Cl on O's site in amorphous InGaZnO4 of low density (5.53 g/cm³) (at an O site originally bonded to Ga at 1.86 Å, Zn at 1.96 Å, In at 2.11 Å) was studied in HSE06 hybrid DFT (remark: a learned potential made the glass; not checked against measurements; one site in one model), where its transition level ε(+/-) measured down from the CBM equals -0.24 eV.